According to r2SCAN+rVV10, a surface Cu atom (bonded to 9 Cu, and to Ru of the adsorbate; 0.1 Å above the adsorbate-free surface's top heavy atom; one of 3 alike) beside the adsorbed product of the step RuCp2 → Ru(C5H5)* + C5H5* on Cu(111) (clean surface) (areal coverage of 1.14 per square nanometer) (remark: the product may have lower forms) has a minimum bond distance r_min(Cu–Cu) of 2.47 angstrom, a max. Cu-Cu bond distance of 2.59 angstrom and a length of the Cu-Ru bond to the adsorbed species of 2.61 angstrom.